Computed values

compound; case; method; remark; electronic energy of transition state 3, where the scandium–nitrogen bond breaks and hydrogen is transferred, relative to infinitely separated reactants [kJ/mol]
cleavage of the Sc–N bond by aqueous HF2⁻ in the ScCl2(H2O)-NHSc(OH)2(H2O) cluster model of ScN; 1 M etchant, 3 more waters treated explicitly, bond from the metal to the incoming group forms first; ωB97M-V/SMD//B3LYP-D4; "this method missed its lab check; no saddle was found, so a constrained structure stands in for it; includes the metal's uptake of water; the metal may hold too few waters; forms with a further bridge, which can be much lower, were left out"; -190.1